Calculated properties

Sn₄Pb₂S₃Te₃ (No. 156) was studied in DFT-LDA (remark: doubtful: it includes the strain energy of another functional's geometry), where its formation energy per atom equals -0.39 eV per atom.
Pt₅SSe₈Te (No. 156) was studied in rSCAN, where its average DOS within approximately ±0.4 eV of the Fermi level equals 0.248 states/eV per atom.